Computed values

At the r²SCAN+rVV10 level, a (0001)-oriented surface of La3MgBi5 [#193] shows a work function φ of 3.94 eV.